DFT results

Calculations on indium(II) sulfide [#194] (on the lattice of InSe) with LDA (VWN) (remark: doubtful: the gap is so narrow that the bands may be inverted) yield a reciprocal of the direction-averaged inverse hole effective mass of 0.141 m_0.
With DFT-PBEsol, we obtain for Zr₂SrBaO₆ [#123] (+2% biaxial strain in the (001) plane, other dimensions held) a mean in-plane normal stress in the tension-positive convention of 7.300 GPa.